Calculated properties

Compound  System  Theory  Remark  Shift upon doping of the lowest component of the split minority-spin CBM [eV]  Spectral weight (SW) of the lowest-energy minority-spin level arising from CBM splitting [%]  Minority-spin CB edge shift (doped − undoped), second-lowest split level [eV]  Minority-spin spectral weight of the second-lowest level of the split conduction band edge [%]
heavily aluminum-doped 4H-SiC (P6_3mc) with 0.781% carbon-site substitution (3.8×10²⁰ cm⁻³)  neutral dopant in a periodic supercell, quasi-cubic site with 4 Si neighbors, undoped r2SCAN lattice parameters, 3m site symmetry, without SOC  TASK on r2SCAN geometries  not checked against measurements; another form is close in energy, and other methods may prefer it  0.001  64  0.045  30